Calculations on neutral interstitial Ag in AgRhLa₂Mg₄ in Amm2 (32-atom cell) with r²SCAN yield a maximum atomic displacement in the host lattice of 2.737 Å.

With r²SCAN, we obtain for neutral interstitial As in GaInAsSb in Pmm2 (24-atom cell) a maximum atomic displacement in the host lattice of 1.416 Å.

With r²SCAN, we obtain for the neutral H interstitial in Al₇InPAs₇ in Cm (32-atom cell) a maximum atomic displacement in the host lattice of 0.738 Å.

With GGA-PBEsol, we obtain for the neutral Li interstitial in ordered ZnSe₀.₅Te₀.₅ in Cm (36-atom cell) a maximum atomic displacement in the host lattice of 0.153 Å.

Calculations on neutral interstitial As in FeAsO₄ in C2 (24-atom cell) with GGA-PBEsol yield a maximum atomic displacement in the host lattice of 2.772 Å.

With r²SCAN, we obtain for neutral antisite Ti on the Zr sublattice in ordered Zr₀.₂Ti₀.₈Fe in P4/mmm (40-atom cell) a maximum atomic displacement in the host lattice of 0.057 Å.

With r²SCAN, we obtain for a neutral missing Nb atom (17-fold site) in Nb₅BGe₃ in P6₃/mcm (36-atom cell) a maximum atomic displacement in the host lattice of 0.315 Å.

With GGA-PBEsol, we obtain for neutral interstitial Te in AlCsTe₃ in P2₁/c (40-atom cell) a maximum atomic displacement in the host lattice of 0.762 Å.

Calculations on the neutral Li interstitial in Zn₇CdS₆Se₂ in P3m1 (48-atom cell) with r²SCAN yield a maximum atomic displacement in the host lattice of 0.191 Å.

Calculations on neutral interstitial Al in Al₄Au₄Ba₃ in I-42m (33-atom cell) with r²SCAN yield a maximum atomic displacement in the host lattice of 1.041 Å.

With GGA-PBEsol, we obtain for the neutral C interstitial in β-Hg (32-atom cell) a maximum atomic displacement in the host lattice of 0.445 Å.

With r²SCAN, we obtain for the neutral Ar interstitial in PdLiKCl₆ in P312 (27-atom cell) a maximum atomic displacement in the host lattice of 0.363 Å.

Calculations on neutral interstitial Rh in Al₁₂RhRu in Amm2 (28-atom cell) with GGA-PBEsol yield a maximum atomic displacement in the host lattice of 0.686 Å.

With r²SCAN, we obtain for the neutral H interstitial in Al₄GeSiO₁₀ in Amm2 (48-atom cell) a maximum atomic displacement in the host lattice of 0.272 Å.

With HSE06, we obtain for neutral interstitial S in Y₄CaSrS₈ in R3m (28-atom cell) a maximum atomic displacement in the host lattice of 0.934 Å.

Calculations on the neutral N interstitial in In₅Rh in Pmma (24-atom cell) with r²SCAN yield a maximum atomic displacement in the host lattice of 0.374 Å.

Calculations on neutral interstitial Tl in TlCs₄Cl₅ in I4 (40-atom cell) with HSE06 yield a maximum atomic displacement in the host lattice of 1.496 Å.

Calculations on neutral interstitial Ti in Sn₃TiS₆Se₂ in P-3m1 (36-atom cell) with rVV10 yield a maximum atomic displacement in the host lattice of 0.408 Å.

With GGA-PBEsol, we obtain for a neutral Te interstitial in Ge7S2SeTe4 in Cm (42-atom cell) a maximum atomic displacement in the host lattice of 2.506 Å.

Calculations on neutral interstitial In in In₂S in R-3m (24-atom cell) with GGA-PBEsol yield a maximum atomic displacement in the host lattice of 3.065 Å.

Calculations on the neutral Li interstitial in Ca₅As₄P₄ in C2/m (26-atom cell) with r²SCAN yield a maximum atomic displacement in the host lattice of 0.423 Å.

Calculations on neutral interstitial Nb in W₃NbS₃Se₅ in Pm (24-atom cell) with r2SCAN+rVV10 (remark: doubtful: the cells may differ in a second way, such as a distortion that only some of them made, so their differences needn't come from the stated change) yield a maximum atomic displacement in the host lattice of 0.959 Å.

Calculations on the neutral H interstitial in SnTi₂PbO₆ in Amm2 (30-atom cell) with GGA-PBEsol yield a maximum atomic displacement in the host lattice of 0.407 Å.

With HSE06, we obtain for a neutral N interstitial in PbC2N2S2 in C2/c (28-atom cell) a maximum atomic displacement in the host lattice of 0.730 Å.

With r²SCAN, we obtain for the neutral Ar interstitial in GaSb (32-atom cell) a maximum atomic displacement in the host lattice of 0.164 Å.

With r²SCAN, we obtain for a neutral S interstitial in La5Pb3S in P63/mcm (36-atom cell) (remark: doubtful: a reported test of magnetic order or of stability may not show what is said of it) a maximum atomic displacement in the host lattice of 1.067 Å.

Calculations on a neutral missing B atom in La₅B₂N₄O₂ in P-1 (26-atom cell) with r²SCAN yield a maximum atomic displacement in the host lattice of 0.380 Å.

With r²SCAN, we obtain for the neutral H interstitial in Ge₄Si₁₁C in Cm (32-atom cell) a maximum atomic displacement in the host lattice of 0.626 Å.

With r²SCAN, we obtain for a neutral N interstitial in TaPt4 in C2/m (30-atom cell) a maximum atomic displacement in the host lattice of 0.179 Å.

Calculations on the neutral O interstitial in AlGa₃In₄Sb₈ in Cm (32-atom cell) with r²SCAN yield a maximum atomic displacement in the host lattice of 0.473 Å.

With r²SCAN, we obtain for neutral interstitial Sc in AlPt₄Sc₂Si₃ in P-4m2 (40-atom cell) a maximum atomic displacement in the host lattice of 1.720 Å.

With r²SCAN, we obtain for the neutral He interstitial in Au₂Mn in Pnma (24-atom cell) a maximum atomic displacement in the host lattice of 0.466 Å.